Simulation summary

We ran r2SCAN+rVV10 on K2AgGaH6 [Fm-3m] and found that its ΔE_f is -0.11 eV per atom.

We ran r2SCAN on C15 MgZn₂ and found that its ΔE_f is -0.16 eV per atom. In experiments on MgZn2 (MgZn2 type (C14), P63/mmc), the formation enthalpy is -32.7 kJ/mol (298 K).

When CaAg5 [P6/mmm] is calculated with r2SCAN, the ΔE_f is -0.15 eV per atom.

We ran r2SCAN0 on trigonal sodium hexafluorohafnate [P3̄m1] and found that its ΔE_f is -3.63 eV per atom.

When tetragonal ordered CuIn₁.₅Al₀.₅ [P4/nmm] is calculated with r2SCAN, the ΔE_f is -0.08 eV per atom.

When rhombohedral hafnium oxysulfide [R3̄m] is calculated with r2SCAN+rVV10, the ΔE_f is -2.78 eV per atom.

We ran HSE06 on hexagonal Ca₂SiTeZn [P6₃/mmc] and found that its ΔE_f is -0.99 eV per atom.

We ran r2SCANh on Bi8Zr3Ti5O28 [P1] and found that its ΔE_f is -2.49 eV per atom.

When monoclinic NaNi₂O₄ [P2/m] is calculated with r2SCAN+U, the ΔE_f is -1.14 eV per atom.

When orthorhombic RuSn₂ [Cmce] is calculated with r2SCAN, the ΔE_f is -0.05 eV per atom.

When trigonal Al₁₄Ge₂La₆Sb₁₉Sn₁₈ [P3̄m1] is calculated with PBEsol, the ΔE_f is -0.27 eV per atom.

When Ba3Sr2Ge2N6 [C2/m] is calculated with HSE06, the ΔE_f is -0.50 eV per atom.